First-principles data

SiC [P63mc, #186], Ti substituting for Si at the 90° Si-core basal Shockley partial, 4H polytype, Burgers vector 1/3⟨1-100⟩, line along ⟨11-20⟩, glide plane (0001), core structure: glide set, with the double-period reconstruction, one defect per 12.3 Å of line by HSE06 on r2SCAN geometries (remark: the same calculation in r2SCAN missed its lab check in Si) -> defect–dislocation binding energy at E_F = E_V + 0.6 eV, positive for attraction 1.31 eV, defect–dislocation binding energy at E_F = E_V + 2.91 eV, positive for attraction 1.38 eV